Computed values

a free-standing (110) film of 6 cation layers cut from tetragonal (P42/nmc) ZrO2, indexed on a 3.6 × 3.6 × 5.2 Å cell, with 2 × (O replaced by 2 F) on each face per 26 Å² cell | r2SCAN+rVV10 (remark: not checked against measurements; it may have no barrier to the lower form; only metastable) | mean bond length in cation plane 1 from the higher-E_vac surface: 2.102 Å | mean bond length in cation plane 2 from the higher-E_vac surface: 2.144 Å | mean bond length in cation plane 3 from the higher-E_vac surface: 2.155 Å | mean bond length in cation plane 4 from the higher-E_vac surface: 2.141 Å | mean bond length in cation plane 5 from the higher-E_vac surface: 2.134 Å | mean bond length in cation plane 6 from the higher-E_vac surface: 2.098 Å